| Crystal | Symmetry | System | Functional | DOS within ~0.2 eV of E_F [states/eV per atom] |
|---|---|---|---|---|
| PdNiSi2 | P21 | (001) surface, 9.3 Å film | GGA-PBEsol | 0.336 |
| (110) L21 Cu2InSc surface | - | 4.5 Å film | r²SCAN | 0.703 |